First-principles data

- Si-doped monoclinic ZrO2 (P21/c) with 3.12% of cation sites doped and uncompensated O vacancies on 3.12% of O sites, stress-free, one quasi-random Zr31SiO62 cell: HSE (remark: not checked against measurements) calculated VBM–CBM gap (counting any defect levels) 1.63 eV
- tetragonal (P42/nmc) HfO2:Fe with Fe at a cation-site fraction of 6.25% and compensating V_O at an O-site fraction of 1.56%, stress-free, one quasi-random Hf30Fe2O63 cell: HSE (remark: not checked against measurements; the tetragonal cell is distorted, and is tetragonal only on average) calculated VBM–CBM gap (counting any defect levels) 4.12 eV
- 180° polarization domain wall on the (010) plane of orthorhombic ZrO2 (space group No. 29, Pca2_1), with the tetragonal pattern reversed and the polar layers in register, which is locally Pbca, strained across the polar axis by +1.5% along a and 0% along b: r2SCAN+rVV10 (remark: not checked against measurements) calculated VBM–CBM gap (of a single domain, on the supercell's k-mesh) 4.38 eV, calculated VBM–CBM gap (with the walls, on the supercell's k-mesh) 4.33 eV, valence band edge relative to the single-domain value -0.01 eV, CBM relative to the single-domain CBM -0.06 eV
- In-substituted AlN in the rocksalt structure (In cation-site fraction 8.33%), stress-free, one quasi-random Al44In4N48 cell: r2SCAN+rVV10 (remark: the same calculation in HSE06 missed its lab check) calculated VBM–CBM gap (counting any defect levels) 4.82 eV
- m-phase Hf0.5Zr0.5O2 (P21/c) with a germanium content of 6.25% of all cations, clamped to the polar phase's (001) plane at +3% biaxial strain, in its own lowest orientation, one quasi-random Hf15Zr15Ge2O64 cell: HSE06 on r2SCAN+rVV10 geometries (remark: not checked against measurements) calculated VBM–CBM gap (counting any defect levels) 5.27 eV
- polar orthorhombic (Pca21) Hf0.5Zr0.5O2 with Sb on 6.25% of the cation sites and compensating vacancies on 1.56% of the O sites, stress-free, one quasi-random Hf15Zr15Sb2O63 cell: GGA-PBEsol (remark: not checked against measurements) calculated VBM–CBM gap (counting any defect levels) 2.25 eV
- cation-codoped polar orthorhombic Hf0.5Zr0.5O2 containing Y (12.5% of cation sites) and Ta (12.5% of cation sites), stress-free, one quasi-random Hf12Zr12Y4Ta4O64 cell: HSE06 on r2SCAN+rVV10 geometries (remark: not checked against measurements) calculated VBM–CBM gap (counting any defect levels) 5.20 eV
- wurtzite GaN with Mg on 8.33% of the cation sites and O on 8.33% of the anion sites, stress-free, one quasi-random Ga44Mg4N44O4 cell: r²SCAN (remark: the same calculation in HSE06 missed its lab check) calculated VBM–CBM gap (counting any defect levels) 2.30 eV
- O-deficient orthorhombic Pca2_1 HfO2 with uncompensated vacancies on 1.56% of the O sites, (111) film at +2% biaxial strain, Hf32O63 cell, uniform polarization reversal through the tetragonal structure: HSE06 on r2SCAN+rVV10 geometries calculated VBM–CBM gap (at the transition state) 2.69 eV
- Ruddlesden-Popper form of Sr3Zr2O7, (001) film at +2% biaxial strain, space group Cmc21: DD-PBE0 on r2SCAN+rVV10 geometries (remark: not checked against measurements) calculated VBM–CBM gap 5.69 eV
- perovskite-phase SrTiO3 with C occupying 1 of the Ti sites in 8 formula units, stress-free, space group P1: HSE06 on r2SCAN+rVV10 geometries (remark: not checked against measurements) calculated VBM–CBM gap 3.66 eV
- Hf0.5Zr0.5O2 (Pca2₁) doped with Te at 12.5% of the cation sublattice, stress-free, one quasi-random Hf14Zr14Te4O64 cell, uniform polarization reversal with the polar and spacer layers swapping roles: HSE06 on r2SCAN+rVV10 geometries (remark: another path to the same state is lower) calculated VBM–CBM gap (at the transition state) 4.16 eV